Relaxed structures from a DFT study of NbBr5 adsorbed on Si-terminated NbSi2(10-12) precovered with 5.2 I per nm²

They can include metastable forms and reference structures, such as a clean host or a free molecule. Learned potentials proposed many of the starting structures, and made any amorphous part.

A slab (Br5I8Nb28Si60), relaxed in rev-vdW-DF2 with the first 45 atoms held:
101
Lattice="14.3393 0 0 -4.658 10.7008 0 0 0 27.5" pbc="T T F"
Si 10.837 1.617 6
Si 6.56 2.243 6.037
Si -0.275 5.184 6
Si 9.787 5.81 6.037
Si 2.952 8.751 6
Si -1.325 9.377 6.037
Si 13.782 0.504 6.487
Si 2.67 4.071 6.487
Si 5.897 7.638 6.487
Nb 8.364 0.541 6.881
Si 4.105 1.081 6.863
Nb 11.592 4.108 6.881
Si 7.332 4.648 6.863
Nb 0.479 7.674 6.881
Si 10.559 8.215 6.863
Nb 0.284 2.986 7.313
Nb 3.511 6.553 7.313
Nb 6.738 10.12 7.313
Nb 1.702 0.082 7.744
Nb 4.929 3.648 7.744
Nb 8.156 7.215 7.744
Si 9.119 3.031 7.763
Si -1.993 6.598 7.763
Si 1.234 10.165 7.763
Si 12.238 1.901 8.138
Si 1.126 5.468 8.138
Si 4.353 9.035 8.138
Si 6.803 2.023 8.588
Si 2.526 2.649 8.626
Si 10.03 5.59 8.588
Si 5.753 6.216 8.626
Si -1.082 9.157 8.588
Si 8.981 9.783 8.626
Si 9.748 0.911 9.076
Si -1.364 4.478 9.076
Si 1.863 8.045 9.076
Nb 4.331 0.947 9.47
Si 0.071 1.487 9.451
Nb 7.558 4.514 9.47
Si 3.298 5.054 9.451
Nb 10.785 8.081 9.47
Si 6.525 8.621 9.451
Nb 10.589 3.393 9.901
Nb -0.523 6.96 9.901
Nb 2.704 10.526 9.901
Nb 12.013 0.495 10.28
Si 5.092 3.452 10.318
Nb 0.897 4.076 10.294
Si 8.325 6.999 10.325
Nb 4.122 7.635 10.29
Si -2.785 10.565 10.323
Si 8.232 2.303 10.689
Si 11.445 5.873 10.701
Si 0.342 9.418 10.728
Si 12.845 3.062 11.139
Si 4.961 10.195 11.139
Si 2.69 2.431 11.243
Si 5.927 5.995 11.249
Si 1.712 6.66 11.168
Si 9.147 9.537 11.247
Si 5.756 1.362 11.693
Si 8.968 4.882 11.738
Si -2.138 8.457 11.74
Nb 0.283 1.381 11.997
Nb 3.505 4.977 11.991
Nb 6.745 8.525 11.998
Si 10.491 1.837 12.184
Si -0.617 5.382 12.157
Si 2.622 8.985 12.22
Nb 3.363 0.239 12.422
Nb 6.582 3.79 12.426
Nb 9.851 7.317 12.415
Nb 8.022 0.83 12.808
Nb 11.234 4.373 12.825
Si 12.271 0.28 12.897
Si 1.134 3.85 12.932
Si 4.4 7.443 12.914
Nb 0.116 7.998 12.951
Si 4.223 2.777 13.106
Si 7.47 6.341 13.129
Si -3.631 9.881 13.098
Si 1.064 10.37 13.442
Si 8.907 3.12 13.48
Si -2.117 6.659 13.524
Si 13.049 2.67 13.717
Si 1.917 6.245 13.674
Si 5.265 9.93 13.719
I 3.148 1.562 15.115
I 6.377 5.079 15.115
I 10.081 8.475 15.177
I 6.957 0.619 15.511
I 10.088 3.991 15.541
Br -0.074 8.581 15.62
Br -1.189 5.508 16
I 13.494 1.822 16.095
I 5.728 9.297 16.139
I 2.453 5.862 16.246
Nb 0.022 6.983 17.687
Br -1.998 7.976 18.657
Br 1.681 8.497 18.722
Br 0.252 5.072 19.219

A slab (Br5I8Nb28Si60, net moment 0.5 μB), relaxed in rev-vdW-DF2 with the first 45 atoms held:
101
Lattice="14.3393 0 0 -4.658 10.7008 0 0 0 27.5" pbc="T T F"
Si 10.837 1.617 6
Si 6.56 2.243 6.037
Si -0.275 5.184 6
Si 9.787 5.81 6.037
Si 2.952 8.751 6
Si -1.325 9.377 6.037
Si 13.782 0.504 6.487
Si 2.67 4.071 6.487
Si 5.897 7.638 6.487
Nb 8.364 0.541 6.881
Si 4.105 1.081 6.863
Nb 11.592 4.108 6.881
Si 7.332 4.648 6.863
Nb 0.479 7.674 6.881
Si 10.559 8.215 6.863
Nb 0.284 2.986 7.313
Nb 3.511 6.553 7.313
Nb 6.738 10.12 7.313
Nb 1.702 0.082 7.744
Nb 4.929 3.648 7.744
Nb 8.156 7.215 7.744
Si 9.119 3.031 7.763
Si -1.993 6.598 7.763
Si 1.234 10.165 7.763
Si 12.238 1.901 8.138
Si 1.126 5.468 8.138
Si 4.353 9.035 8.138
Si 6.803 2.023 8.588
Si 2.526 2.649 8.626
Si 10.03 5.59 8.588
Si 5.753 6.216 8.626
Si -1.082 9.157 8.588
Si 8.981 9.783 8.626
Si 9.748 0.911 9.076
Si -1.364 4.478 9.076
Si 1.863 8.045 9.076
Nb 4.331 0.947 9.47
Si 0.071 1.487 9.451
Nb 7.558 4.514 9.47
Si 3.298 5.054 9.451
Nb 10.785 8.081 9.47
Si 6.525 8.621 9.451
Nb 10.589 3.393 9.901
Nb -0.523 6.96 9.901
Nb 2.704 10.526 9.901
Nb 12.013 0.503 10.289
Si 5.094 3.432 10.325
Nb 0.899 4.068 10.283
Si 8.322 6.998 10.324
Nb 4.125 7.633 10.281
Si -2.793 10.567 10.326
Si 8.225 2.294 10.71
Si 11.45 5.867 10.701
Si 0.338 9.43 10.705
Si 12.84 3.07 11.147
Si 1.726 6.635 11.146
Si 4.947 10.196 11.138
Si 2.687 2.41 11.239
Si 5.916 5.978 11.239
Si 9.141 9.546 11.241
Si 8.958 4.88 11.749
Si -2.153 8.448 11.749
Si 5.732 1.309 11.752
Nb 0.275 1.387 11.995
Nb 3.502 4.952 11.992
Nb 6.728 8.517 11.993
Si 10.482 1.868 12.179
Si -0.637 5.422 12.177
Si 2.594 8.994 12.18
Nb 3.35 0.206 12.439
Nb 6.577 3.773 12.44
Nb 9.803 7.343 12.437
Nb 11.235 4.391 12.83
Nb 0.119 7.946 12.838
Si 12.279 0.366 12.918
Nb 8.001 0.822 12.863
Si 1.161 3.92 12.903
Si 4.374 7.465 12.9
Si 4.215 2.756 13.11
Si 7.439 6.322 13.115
Si -3.674 9.889 13.115
Si 8.916 3.128 13.523
Si -2.2 6.69 13.51
Si 1.024 10.24 13.521
Si 5.309 10.011 13.637
Si -1.104 2.905 13.735
Si 2.088 6.421 13.728
I 3.168 1.517 15.114
I 6.378 5.066 15.113
I 9.594 8.658 15.12
I 10.158 4.145 15.535
I 6.93 0.428 15.579
I -0.959 7.595 15.56
Br 5.627 8.855 15.934
I 2.513 5.728 16.143
I -0.67 2.268 16.164
Br 10.135 1.192 17.787
Br 7.831 8.411 18.549
Nb 5.674 9.591 18.544
Br 3.585 8.383 18.796
Br 5.874 10.179 20.924

A slab (Br5I8Nb28Si60), relaxed in rev-vdW-DF2 with the first 45 atoms held:
101
Lattice="14.3393 0 0 -4.658 10.7008 0 0 0 27.5" pbc="T T F"
Si 10.837 1.617 6
Si 6.56 2.243 6.037
Si -0.275 5.184 6
Si 9.787 5.81 6.037
Si 2.952 8.751 6
Si -1.325 9.377 6.037
Si 13.782 0.504 6.487
Si 2.67 4.071 6.487
Si 5.897 7.638 6.487
Nb 8.364 0.541 6.881
Si 4.105 1.081 6.863
Nb 11.592 4.108 6.881
Si 7.332 4.648 6.863
Nb 0.479 7.674 6.881
Si 10.559 8.215 6.863
Nb 0.284 2.986 7.313
Nb 3.511 6.553 7.313
Nb 6.738 10.12 7.313
Nb 1.702 0.082 7.744
Nb 4.929 3.648 7.744
Nb 8.156 7.215 7.744
Si 9.119 3.031 7.763
Si -1.993 6.598 7.763
Si 1.234 10.165 7.763
Si 12.238 1.901 8.138
Si 1.126 5.468 8.138
Si 4.353 9.035 8.138
Si 6.803 2.023 8.588
Si 2.526 2.649 8.626
Si 10.03 5.59 8.588
Si 5.753 6.216 8.626
Si -1.082 9.157 8.588
Si 8.981 9.783 8.626
Si 9.748 0.911 9.076
Si -1.364 4.478 9.076
Si 1.863 8.045 9.076
Nb 4.331 0.947 9.47
Si 0.071 1.487 9.451
Nb 7.558 4.514 9.47
Si 3.298 5.054 9.451
Nb 10.785 8.081 9.47
Si 6.525 8.621 9.451
Nb 10.589 3.393 9.901
Nb -0.523 6.96 9.901
Nb 2.704 10.526 9.901
Si 5.093 3.431 10.294
Si 8.346 7.013 10.325
Nb 4.112 7.636 10.305
Nb 11.982 0.513 10.361
Nb 0.893 4.072 10.361
Si -2.806 10.549 10.357
Si 8.19 2.284 10.713
Si 11.402 5.844 10.7
Si 0.34 9.418 10.725
Si 5.968 6.008 11.1
Si 1.754 6.665 11.128
Si 9.239 9.588 11.097
Si 4.923 10.175 11.15
Si 2.617 2.357 11.233
Si 12.864 3.065 11.27
Si 5.778 1.225 11.746
Si 8.978 4.879 11.68
Si -2.15 8.457 11.69
Si 10.283 1.958 12.022
Si -0.814 5.418 12.038
Nb 6.772 8.485 11.974
Nb 0.293 1.271 12.076
Nb 3.637 5.028 12.068
Si 2.54 9.043 12.132
Nb 3.399 0.146 12.442
Nb 6.578 3.797 12.365
Nb 9.772 7.395 12.502
Nb 8.003 0.832 12.936
Si 4.271 2.673 12.91
Nb 11.136 4.386 12.924
Si 4.41 7.657 12.935
Nb 0.127 7.889 12.859
Si 1.27 4.794 13.001
Si 7.409 6.256 13.075
Si 12.403 1.554 13.249
Si 5.963 10.47 13.313
Si -2.28 6.746 13.466
Si 8.516 9.56 13.593
Si -3.438 9.8 13.611
Si 1.09 10.19 13.797
Si 8.568 3.299 13.857
Si 2.338 6.862 13.903
I 0.589 2.847 14.572
I 5.287 5 14.611
Nb 10.423 1.917 14.803
I 3.819 1.522 15.064
I 9.076 6.301 15.118
Br 4.246 10.453 15.231
Br 11.778 4.086 15.458
I -0.931 7.318 15.489
Br 7.659 9.352 15.738
I -3.344 9.99 16.21
Br 8.233 3.095 16.283
I 2.536 6.203 16.379
I 1.311 9.922 16.502
Br 11.178 1.387 17.236

A slab (Br5I8Nb28Si60, net moment 0.5 μB), relaxed in rev-vdW-DF2 with the first 45 atoms held:
101
Lattice="14.3393 0 0 -4.658 10.7008 0 0 0 27.5" pbc="T T F"
Si 10.837 1.617 6
Si 6.56 2.243 6.037
Si -0.275 5.184 6
Si 9.787 5.81 6.037
Si 2.952 8.751 6
Si -1.325 9.377 6.037
Si 13.782 0.504 6.487
Si 2.67 4.071 6.487
Si 5.897 7.638 6.487
Nb 8.364 0.541 6.881
Si 4.105 1.081 6.863
Nb 11.592 4.108 6.881
Si 7.332 4.648 6.863
Nb 0.479 7.674 6.881
Si 10.559 8.215 6.863
Nb 0.284 2.986 7.313
Nb 3.511 6.553 7.313
Nb 6.738 10.12 7.313
Nb 1.702 0.082 7.744
Nb 4.929 3.648 7.744
Nb 8.156 7.215 7.744
Si 9.119 3.031 7.763
Si -1.993 6.598 7.763
Si 1.234 10.165 7.763
Si 12.238 1.901 8.138
Si 1.126 5.468 8.138
Si 4.353 9.035 8.138
Si 6.803 2.023 8.588
Si 2.526 2.649 8.626
Si 10.03 5.59 8.588
Si 5.753 6.216 8.626
Si -1.082 9.157 8.588
Si 8.981 9.783 8.626
Si 9.748 0.911 9.076
Si -1.364 4.478 9.076
Si 1.863 8.045 9.076
Nb 4.331 0.947 9.47
Si 0.071 1.487 9.451
Nb 7.558 4.514 9.47
Si 3.298 5.054 9.451
Nb 10.785 8.081 9.47
Si 6.525 8.621 9.451
Nb 10.589 3.393 9.901
Nb -0.523 6.96 9.901
Nb 2.704 10.526 9.901
Nb 12.013 0.503 10.289
Si 5.094 3.432 10.325
Nb 0.899 4.068 10.284
Si 8.323 6.998 10.324
Nb 4.125 7.633 10.281
Si -2.792 10.567 10.326
Si 8.224 2.294 10.71
Si 11.45 5.867 10.701
Si 0.338 9.43 10.705
Si 12.84 3.07 11.147
Si 1.726 6.635 11.146
Si 4.947 10.196 11.138
Si 2.688 2.41 11.239
Si 5.916 5.978 11.239
Si 9.141 9.546 11.241
Si 8.958 4.881 11.749
Si -2.152 8.448 11.749
Si 5.732 1.309 11.752
Nb 0.275 1.387 11.995
Nb 3.503 4.953 11.992
Nb 6.728 8.517 11.993
Si 10.482 1.868 12.179
Si -0.637 5.422 12.178
Si 2.594 8.994 12.181
Nb 3.35 0.206 12.44
Nb 6.577 3.773 12.44
Nb 9.803 7.343 12.438
Nb 11.235 4.391 12.831
Nb 0.12 7.946 12.838
Si 12.279 0.366 12.918
Nb 8.001 0.822 12.863
Si 1.161 3.919 12.903
Si 4.375 7.464 12.9
Si 4.215 2.756 13.11
Si 7.44 6.322 13.115
Si -3.673 9.889 13.115
Si 8.916 3.128 13.523
Si -2.2 6.69 13.51
Si 1.024 10.24 13.521
Si 5.309 10.01 13.636
Si -1.105 2.904 13.734
Si 2.086 6.419 13.728
I 3.169 1.518 15.114
I 6.379 5.066 15.113
I 9.593 8.659 15.121
I 10.158 4.143 15.536
I 6.93 0.43 15.579
I -0.959 7.595 15.56
Br 5.629 8.857 15.935
I 2.511 5.725 16.143
I -0.669 2.268 16.164
Br 10.151 1.19 17.796
Nb 5.674 9.587 18.548
Br 7.827 8.399 18.554
Br 3.578 8.391 18.789
Br 5.87 10.166 20.929

A slab (Br5I8Nb28Si60), relaxed in rev-vdW-DF2 with the first 45 atoms held:
101
Lattice="14.3393 0 0 -4.658 10.7008 0 0 0 27.5" pbc="T T F"
Si 10.837 1.617 6
Si 6.56 2.243 6.037
Si -0.275 5.184 6
Si 9.787 5.81 6.037
Si 2.952 8.751 6
Si -1.325 9.377 6.037
Si 13.782 0.504 6.487
Si 2.67 4.071 6.487
Si 5.897 7.638 6.487
Nb 8.364 0.541 6.881
Si 4.105 1.081 6.863
Nb 11.592 4.108 6.881
Si 7.332 4.648 6.863
Nb 0.479 7.674 6.881
Si 10.559 8.215 6.863
Nb 0.284 2.986 7.313
Nb 3.511 6.553 7.313
Nb 6.738 10.12 7.313
Nb 1.702 0.082 7.744
Nb 4.929 3.648 7.744
Nb 8.156 7.215 7.744
Si 9.119 3.031 7.763
Si -1.993 6.598 7.763
Si 1.234 10.165 7.763
Si 12.238 1.901 8.138
Si 1.126 5.468 8.138
Si 4.353 9.035 8.138
Si 6.803 2.023 8.588
Si 2.526 2.649 8.626
Si 10.03 5.59 8.588
Si 5.753 6.216 8.626
Si -1.082 9.157 8.588
Si 8.981 9.783 8.626
Si 9.748 0.911 9.076
Si -1.364 4.478 9.076
Si 1.863 8.045 9.076
Nb 4.331 0.947 9.47
Si 0.071 1.487 9.451
Nb 7.558 4.514 9.47
Si 3.298 5.054 9.451
Nb 10.785 8.081 9.47
Si 6.525 8.621 9.451
Nb 10.589 3.393 9.901
Nb -0.523 6.96 9.901
Nb 2.704 10.526 9.901
Nb 12.003 0.498 10.336
Si 5.105 3.454 10.302
Nb 0.881 4.082 10.328
Si 8.277 7.003 10.323
Nb 4.118 7.633 10.295
Si -2.771 10.578 10.291
Si 8.226 2.266 10.685
Si 11.44 5.849 10.689
Si 0.351 9.416 10.701
Si 2.691 2.423 11.09
Si 12.843 3.084 11.136
Si 1.727 6.609 11.144
Si 5.958 6.018 11.248
Si 9.072 9.497 11.177
Si 4.958 10.208 11.227
Si 5.834 1.252 11.675
Si 8.971 4.932 11.656
Si -2.075 8.419 11.685
Nb 6.713 8.483 12.041
Nb 0.373 1.451 12.102
Si 10.359 1.922 12.146
Nb 3.521 4.955 12.103
Si -0.692 5.47 12.059
Si 2.516 9.014 12.17
Nb 9.836 7.333 12.338
Nb 3.347 0.209 12.363
Nb 6.602 3.778 12.367
Si 12.369 0.778 12.883
Nb 8.003 0.881 12.887
Si 4.251 2.58 12.866
Nb 11.223 4.447 12.904
Si 4.374 7.389 12.863
Nb 0.147 8.008 12.927
Si -3.638 9.789 12.913
Si 1.099 4.054 12.992
Si 7.527 6.248 13.272
Si 8.887 3.258 13.544
Si -2.239 6.83 13.556
Si -1.118 2.96 13.664
Si 2.087 6.501 13.691
Si 0.988 10.44 13.714
Si 4.432 9.484 13.892
I 2.008 1.417 14.594
I 4.949 4.208 14.716
I 7.127 9.844 14.729
Nb -0.769 5.422 15.052
I 10.392 8.449 15.136
Br 10.985 4.857 15.505
Br -0.27 8.007 15.535
I 8.699 1.854 15.678
Br 1.86 5.515 15.924
I 7.494 6.23 15.89
Br -0.844 2.71 16.007
I 5.226 0.522 16.162
I 3.906 8.715 16.279
Br -1.017 5.661 17.668

A slab (Br5I8Nb28Si60), relaxed in rev-vdW-DF2 with the first 45 atoms held:
101
Lattice="14.3393 0 0 -4.658 10.7008 0 0 0 27.5" pbc="T T F"
Si 10.837 1.617 6
Si 6.56 2.243 6.037
Si -0.275 5.184 6
Si 9.787 5.81 6.037
Si 2.952 8.751 6
Si -1.325 9.377 6.037
Si 13.782 0.504 6.487
Si 2.67 4.071 6.487
Si 5.897 7.638 6.487
Nb 8.364 0.541 6.881
Si 4.105 1.081 6.863
Nb 11.592 4.108 6.881
Si 7.332 4.648 6.863
Nb 0.479 7.674 6.881
Si 10.559 8.215 6.863
Nb 0.284 2.986 7.313
Nb 3.511 6.553 7.313
Nb 6.738 10.12 7.313
Nb 1.702 0.082 7.744
Nb 4.929 3.648 7.744
Nb 8.156 7.215 7.744
Si 9.119 3.031 7.763
Si -1.993 6.598 7.763
Si 1.234 10.165 7.763
Si 12.238 1.901 8.138
Si 1.126 5.468 8.138
Si 4.353 9.035 8.138
Si 6.803 2.023 8.588
Si 2.526 2.649 8.626
Si 10.03 5.59 8.588
Si 5.753 6.216 8.626
Si -1.082 9.157 8.588
Si 8.981 9.783 8.626
Si 9.748 0.911 9.076
Si -1.364 4.478 9.076
Si 1.863 8.045 9.076
Nb 4.331 0.947 9.47
Si 0.071 1.487 9.451
Nb 7.558 4.514 9.47
Si 3.298 5.054 9.451
Nb 10.785 8.081 9.47
Si 6.525 8.621 9.451
Nb 10.589 3.393 9.901
Nb -0.523 6.96 9.901
Nb 2.704 10.526 9.901
Nb 12.015 0.505 10.285
Si 5.095 3.433 10.324
Nb 0.9 4.069 10.287
Si 8.325 6.999 10.322
Nb 4.123 7.629 10.282
Si -2.792 10.567 10.328
Si 8.225 2.291 10.707
Si 11.451 5.867 10.7
Si 0.335 9.43 10.706
Si 12.841 3.071 11.147
Si 1.725 6.636 11.149
Si 4.945 10.184 11.126
Si 2.688 2.411 11.243
Si 5.917 5.979 11.239
Si 9.141 9.544 11.238
Si 5.724 1.309 11.746
Si 8.962 4.878 11.744
Si -2.152 8.445 11.752
Nb 0.275 1.387 11.995
Nb 3.504 4.955 11.993
Nb 6.732 8.515 11.999
Si 10.486 1.863 12.184
Si -0.641 5.425 12.174
Si 2.592 8.999 12.182
Nb 3.346 0.206 12.445
Nb 6.577 3.774 12.438
Nb 9.806 7.338 12.435
Nb 11.234 4.387 12.829
Nb 0.119 7.945 12.842
Si 12.296 0.373 12.907
Nb 7.985 0.832 12.868
Si 1.16 3.931 12.91
Si 4.363 7.456 12.91
Si 4.215 2.76 13.116
Si 7.454 6.317 13.107
Si -3.681 9.884 13.119
Si 8.917 3.132 13.52
Si -2.202 6.684 13.516
Si 5.286 10.022 13.531
Si 1.018 10.24 13.528
Si -1.09 2.916 13.739
Si 2.089 6.423 13.742
I 3.148 1.533 15.114
I 6.402 5.083 15.101
I 9.588 8.63 15.13
I 10.182 4.062 15.542
I 6.887 0.476 15.584
I -0.96 7.58 15.563
I -0.697 2.272 16.171
I 2.565 5.81 16.169
Br 8.076 6.154 18.43
Br 9.108 1.635 18.473
Br 6.118 3.329 18.451
Nb 8.415 3.861 19.312
Br 10.842 4.417 19.478
Br 7.915 3.767 21.659

A slab (I8Nb27Si60), relaxed in rev-vdW-DF2 with the first 45 atoms held:
95
Lattice="14.3393 0 0 -4.658 10.7008 0 0 0 27.5" pbc="T T F"
Si 10.837 1.617 6
Si 6.56 2.243 6.037
Si -0.275 5.184 6
Si 9.787 5.81 6.037
Si 2.952 8.751 6
Si -1.325 9.377 6.037
Si 13.782 0.504 6.487
Si 2.67 4.071 6.487
Si 5.897 7.638 6.487
Nb 8.364 0.541 6.881
Si 4.105 1.081 6.863
Nb 11.592 4.108 6.881
Si 7.332 4.648 6.863
Nb 0.479 7.674 6.881
Si 10.559 8.215 6.863
Nb 0.284 2.986 7.313
Nb 3.511 6.553 7.313
Nb 6.738 10.12 7.313
Nb 1.702 0.082 7.744
Nb 4.929 3.648 7.744
Nb 8.156 7.215 7.744
Si 9.119 3.031 7.763
Si -1.993 6.598 7.763
Si 1.234 10.165 7.763
Si 12.238 1.901 8.138
Si 1.126 5.468 8.138
Si 4.353 9.035 8.138
Si 6.803 2.023 8.588
Si 2.526 2.649 8.626
Si 10.03 5.59 8.588
Si 5.753 6.216 8.626
Si -1.082 9.157 8.588
Si 8.981 9.783 8.626
Si 9.748 0.911 9.076
Si -1.364 4.478 9.076
Si 1.863 8.045 9.076
Nb 4.331 0.947 9.47
Si 0.071 1.487 9.451
Nb 7.558 4.514 9.47
Si 3.298 5.054 9.451
Nb 10.785 8.081 9.47
Si 6.525 8.621 9.451
Nb 10.589 3.393 9.901
Nb -0.523 6.96 9.901
Nb 2.704 10.526 9.901
Nb 12.015 0.506 10.285
Si 5.095 3.434 10.323
Nb 0.9 4.069 10.287
Si 8.325 7 10.322
Nb 4.123 7.628 10.281
Si -2.792 10.567 10.326
Si 8.225 2.292 10.707
Si 11.452 5.866 10.703
Si 0.336 9.431 10.706
Si 12.839 3.072 11.148
Si 1.725 6.635 11.147
Si 4.945 10.182 11.122
Si 2.687 2.411 11.24
Si 5.914 5.979 11.24
Si 9.14 9.543 11.236
Si 5.725 1.312 11.743
Si 8.966 4.877 11.742
Si -2.15 8.444 11.749
Nb 0.275 1.388 11.992
Nb 3.503 4.955 11.993
Nb 6.733 8.515 11.999
Si 10.488 1.862 12.184
Si -0.64 5.425 12.175
Si 2.597 8.995 12.181
Nb 3.347 0.207 12.442
Nb 6.577 3.776 12.438
Nb 9.806 7.339 12.435
Nb 11.234 4.384 12.838
Nb 0.118 7.946 12.84
Si 12.295 0.371 12.906
Nb 7.985 0.831 12.866
Si 1.16 3.929 12.909
Si 4.365 7.452 12.911
Si 4.216 2.76 13.111
Si 7.457 6.315 13.101
Si -3.677 9.886 13.111
Si 8.914 3.131 13.515
Si -2.203 6.685 13.513
Si 5.286 10.022 13.525
Si 1.02 10.239 13.515
Si -1.089 2.914 13.734
Si 2.084 6.419 13.735
I 3.154 1.526 15.111
I 6.392 5.089 15.117
I 9.582 8.64 15.125
I 6.901 0.467 15.588
I 10.166 4.048 15.56
I -0.962 7.597 15.559
I -0.671 2.26 16.166
I 2.541 5.81 16.173
